Computed values

crystal & symmetry & system & theory & remark & result \\
\hline
HfTi2SiO8 & Cmmm, #65 & - & r²SCAN & - & median optical excitation energy 7.098 eV \\
Ru4Co & - & film, in (0001) orientation,, approximately 11 Å thick, {111} in cubic notation, with copper replacing the outermost ruthenium & MS-B86bl & - & density of states N(E) averaged over approximately EF ± 0.2 eV 1.070 states/eV per atom; spin polarization near the Fermi level 3.80 %; highest spin magnetic moment among all atomic sites 1.682 μB \\
TaCu2 & P6/mmm, #191 & - & rev-vdW-DF2 & - & density of states N(E) averaged over approximately EF ± 0.2 eV 0.330 states/eV per atom; mean Fermi velocity ⟨vF⟩ 5.354 10⁵ m/s \\
HfTi3As2P2 & P3m1, #156 & C dopant on a P site (C_P) (next to 6 Ti), 1 out of 8 & HSE06 & - & substitutional energy 1.38 eV \\
(010)-oriented Mg5VO6 surface & C2/m, #12 & d_slab = 4.5 Å & r²SCAN & doubtful & E_vac − EF 2.97 eV \\
(11-20)-oriented Sn3P4 surface & R-3m, #166 & d_slab = 8.2 Å & HSE06 & doubtful: it includes the strain energy of another functional's geometry & surface energy 0.44 J/m² \\
(11-20)-oriented Sc4InGaN2 surface & P-6m2, #187 & d_slab = 8.0 Å & HISS & - & density of states N(E) averaged over approximately EF ± 0.2 eV 0.434 states/eV per atom \\
MgZnHg4Se6 & Cm, #8 & - & LDA & doubtful: it includes the strain energy of another functional's geometry & E_mix (ref. MgHg2Se3 and ZnHg2Se3, both Imm2) 1.597 meV atom⁻¹ \\
(110)-oriented CrRh surface & P4/mmm, #123 & d_slab = 11.1 Å & r²SCAN+rVV10 & - & E_vac − EF 4.59 eV \\
(10-11)-oriented Pt2AuSn4 surface & R-3m, #166 & d_slab = 11.3 Å & HSE06 & doubtful: it includes the strain energy of another functional's geometry & surface energy 0.69 J/m² \\
(010)-oriented FeIr5 surface & Cm, #8 & d_slab = 8.1 Å & HSE12s & - & calculated band gap 0.00 eV \\
(11-20)-oriented HgZn3STe3 surface & P3m1, #156 & d_slab = 10.6 Å & LDA & - & ionisation energy 5.26 eV \\